First-principles data

Formula; Symmetry; Theory; Result
LiEu2(CN2)Br3; Fd-3m; r2SCAN; "shear elastic modulus 16.1 GPa; Young's modulus E 42.9 GPa; Poisson's ratio σ 0.33; mass density 5.14 g/cm3; hydrostatic bulk modulus 42.3 GPa; A^U 0.46"
holmium nickel germanide (Ho2NiGe6); Amm2; r2SCAN; "elastic constant C44 66.2 GPa; elastic constant C55 56.2 GPa; elastic constant C66 70.3 GPa"